Calculated properties

Sn$_3$Ge$_5$Se$_7$Te in #6 by DFT (LDA) → effective mass of electrons 0.19 mₑ
Cd2HgZnS4 in P3m1, +1.6% biaxial strain in the (0001) plane by DFT-PBE → volume 25.2 Å^3/atom
Sn$_2$Si$_4$C$_3$Ge$_3$ in #8, biaxially strained by +2.4% in the (010) plane by DFT (r2SCAN) → volume 17.7 Å^3/atom
SnGe$_4$Si$_7$ in #8 by DFT (r2SCAN) → a-axis length 20.59 angstrom, lattice constant b 3.960 angstrom, unit cell dimension c 6.871 angstrom, calculated density 3.809 g/cm³, nearest-neighbor distance averaged over all atoms 2.390 angstrom, β (conventional cell) 109.5 deg
BaNCSCl in #11, uniaxially strained by -1.5% along [010] by mBJ → computed electronic band gap 5.07 eV
HfFe$_2$PbO$_6$ in #146 by mBJ → total magnetic moment per atom 0.00 Bohr magnetons per atom
SnGeSb$_4$Se$_8$ in #8, biaxially strained by +1.5% in the (010) plane by DFT-PBEsol → longest center-to-vertex distance in the Sb coordination polyhedron 3.298 angstrom, ε$_⊥$ (normal to the (010) plane) -0.244 %
bismuth antimonide in #225 by r2SCAN+SOC (remark: doubtful) → density of states N(E) averaged over approximately E$_F$ ± 0.2 eV 0.362 states/eV per atom, mean Fermi speed 6.238 10⁵ m/s
SnCdSe2, sheet by hybrid DFT (HSE06) (remark: doubtful) → ionisation energy 5.03 eV
Rh$_3$Te$_8$ in #148 by PW91 → volume 25.4 Å^3/atom
Al$_2$Zr$_4$CO in #149 by optB88-vdW (remark: doubtful: it includes the strain energy of another functional's geometry) → E$_f$ -1.22 eV per atom
NiPdPtFe in #47 by PET-OMat-S (machine-learned potential) → volume 13.6 Å^3/atom
SbFeO$_3$ in #99 by DFT-PBEsol (remark: not the ground state) → volume 12.8 Å^3/atom
ZrMgCSe in #156 by HSE06@PBE → computed E$_g$^dir 1.961 eV
GaIn$_5$N$_6$ in #146 by rSCAN → effective mass of electrons 0.04 mₑ
Mn2O3 in Cmcm by DFT-PBEsol → computed electronic band gap 0.00 eV [experimental value: Mn2O3 (ζ, perovskite, P-1): band gap = 0.45 eV (direct)]
MoSSe, 2D sheet by TPSS (remark: doubtful) → E$_{vac}$ − E$_{CBM}$ 3.69 eV
Li3AgF4 in R-3m by SevenNet-l3i5+D3(BJ) (machine-learned potential) → E$_f$ -2.53 eV per atom
CeOTe in #216 by DFT (LDA) → min. optical phonon freq. at Γ (imag. as negative) -127.5 1/cm, n$_e$ − n$_o$ 0.000
La$_2$NCl$_3$ in #72, biaxially strained by +0.5% in the (001) plane by DFT-PBE → strain energy per atom 0.333 meV atom⁻¹, avg. in-plane stress (+ = tension) 0.422 GPa
Al2O3 in R-3, +2% uniaxial strain along [0001] by DFT-PBEsol → effective mass of electrons 0.39 mₑ
copper(I) bromide, 2D sheet by PBEsol+SOC → E$_{vac}$ − E$_{CBM}$ 3.64 eV
GaInN$_2$ in #156 by DFT-PBE → volume 13.8 Å^3/atom
In$_7$P$_3$Sb$_4$ in #160 by PET-MAD-S 1.6+D3(BJ) (machine-learned potential) → volume 30.3 Å^3/atom